Computed values

Q: What does PBEsol give for ScGaN2 (scandium gallium nitride) (space group P3m1) (-4.5% uniaxial deformation along [1-100], cell otherwise fixed)?
A: The energy relative to the unstrained structure is 22.66 meV atom⁻¹ and the σ_uniaxial (tensile > 0) is -12.35 GPa.

Q: What does PET-OMat-S (machine-learned potential) give for PtTe2 (space group P-3m1) (-1% uniaxial strain along [11-20])?
A: The energy relative to the unstrained structure is 0.757 meV atom⁻¹ and the σ_uniaxial (tensile > 0) is -0.957 GPa.

Task: estimate the PET-MAD-S 1.6 (machine-learned potential) result for FrLuSe2 (francium lutetium selenide) (space group R-3m) ((10-10) biaxial strain, ε = +0.8%).
Answer: energy relative to the unstrained structure 1.015 meV atom⁻¹ and average in-plane stress (tensile positive) 0.599 GPa

Task: estimate the r2SCAN result for K3In2Br5 (potassium indium bromide) (space group I4/mmm) ([110]–[001] shear strain: +2.25%).
Answer: energy relative to the unstrained structure 0.201 meV atom⁻¹ and shear stress 0.080 GPa

Task: estimate the SevenNet-0 (machine-learned potential) result for PdNi3Si4 (space group Amm2) (-1% biaxial strain in the (100) plane).
Answer: energy relative to the unstrained structure 1.081 meV atom⁻¹ and average in-plane stress (tensile positive) -1.445 GPa

Task: estimate the r2SCAN result for KLiPdCl6 (potassium lithium palladium chloride) (space group P312) ((11-20) biaxial strain, ε = -2.4%).
Answer: energy relative to the unstrained structure 2.378 meV atom⁻¹ and average in-plane stress (tensile positive) -0.591 GPa

Task: estimate the rVV10 result for Nb2O2IBr3 (space group P1) (uniaxial [010] strain of +3%).
Answer: energy relative to the unstrained structure 5.619 meV atom⁻¹ and σ_uniaxial (tensile > 0) 2.452 GPa

Task: estimate the PET-OMat-S (machine-learned potential) result for ceria (CeO2) (uniaxial [110] strain of +1.6%).
Answer: energy relative to the unstrained structure 1.604 meV atom⁻¹ and σ_uniaxial (tensile > 0) 2.326 GPa

Task: estimate the PBEsol result for Ba2CuAgCd2S5 (space group Cm) (+2.25% biaxial strain in the (001) plane).
Answer: energy relative to the unstrained structure 6.794 meV atom⁻¹ and average in-plane stress (tensile positive) 2.080 GPa

Task: estimate the r2SCAN+D3(BJ) result for MgZr3 (space group I4/mmm) (+1.5% biaxial strain in the (001) plane).
Answer: energy relative to the unstrained structure 4.302 meV atom⁻¹ and average in-plane stress (tensile positive) 2.076 GPa

Task: estimate the PBEsol result for BaSiP2O8 (space group C2/m) (-2% uniaxial strain along [010]).
Answer: energy relative to the unstrained structure 3.886 meV atom⁻¹ and σ_uniaxial (tensile > 0) -5.000 GPa

Q: What does r2SCAN give for 15R-ZnS (space group R3m) ((0001) biaxial strain, ε = +1.5%)?
A: The energy relative to the unstrained structure is 4.309 meV atom⁻¹ and the average in-plane stress (tensile positive) is 2.301 GPa.